Calculated properties

When the dissociative (e,2e) reaction of gas-phase WF3Cl leading to neutral WF3 and the Cl⁺ ion is calculated with r2SCAN-D4//ωB97X-D3(BJ) (remark: not checked against measurements; a ground state's spin is unsure), the thermochemical threshold energy at 0 K is 17.04 eV.
We ran ωB97M-V//ωB97X-D3(BJ) on the gas-phase dissociative electron attachment e⁻ + CH3CO → CH2=C=O⁻ + H (parent molecule: acetyl radical) (remark: not checked against measurements) and found that its thermochemical threshold energy at 0 K is 2.10 eV.
We ran CCSD(T)//ωB97X-D3(BJ) on the gas-phase dissociative ionization e⁻ + TeCl(OEt) → TeCl⁺ + OEt + 2 e⁻ (remark: not checked against measurements; a structure keeps a stray imaginary mode) and found that its thermochemical threshold energy at 0 K is 11.17 eV.
We ran PBE0-D3(BJ)//ωB97X-D3(BJ) on the gas-phase DEA reaction RuH2(PF3)2 + e⁻ → RuH(PF3)2 + H⁻ (remark: not checked against measurements) and found that its thermochemical threshold energy at 0 K is 2.27 eV.
We ran r2SCAN-D4//ωB97X-D3(BJ) on the dissociative (e,2e) reaction of gas-phase WOCl3 leading to neutral WCl3 and the O⁺ ion (remark: not checked against measurements) and found that its thermochemical threshold energy at 0 K is 20.93 eV.
When the gas-phase dissociative ionization e⁻ + BH(OH)2 → BH(OH)⁺ + OH + 2 e⁻ is calculated with B2GP-PLYP-D3(BJ)//ωB97X-D3(BJ) (remark: not checked against measurements), the thermochemical threshold energy at 0 K is 13.23 eV.
We ran r2SCAN-D4//ωB97X-D3(BJ) on the gas-phase dissociative electron attachment e⁻ + OsCp → Os⁻ + Cp (remark: not checked against measurements; a structure keeps a stray imaginary mode) and found that its thermochemical threshold energy at 0 K is 2.33 eV.
When the gas-phase dissociative electron attachment e⁻ + AlMe2(vinyl) → AlMe(vinyl) + CH3⁻ is calculated with r2SCAN-D4//ωB97X-D3(BJ) (remark: not checked against measurements), the thermochemical threshold energy at 0 K is 3.41 eV.
We ran PBE0-D3(BJ)//ωB97X-D3(BJ) on the gas-phase DEA reaction OsO2Cl2 + e⁻ → OsO2Cl + Cl⁻ (remark: not checked against measurements) and found that its thermochemical threshold energy at 0 K is -0.97 eV.
We ran CCSD(T)//ωB97X-D3(BJ) on the gas-phase electron-impact dissociative ionization e + PtCl(CO) → Pt(CO)⁺ + Cl + 2e (remark: not checked against measurements) and found that its thermochemical threshold energy at 0 K is 12.27 eV.
We ran CCSD(T)//ωB97X-D3(BJ) on the gas-phase dissociative ionization e⁻ + YCl2(SH) → YCl2 + SH⁺ + 2 e⁻ (remark: not checked against measurements) and found that its thermochemical threshold energy at 0 K is 14.38 eV.
When the gas-phase dissociative ionization e⁻ + TeMe(NCO) → Te(NCO)⁺ + CH3 + 2 e⁻ is calculated with ωB97M-V//ωB97X-D3(BJ) (remark: not checked against measurements), the thermochemical threshold energy at 0 K is 10.96 eV.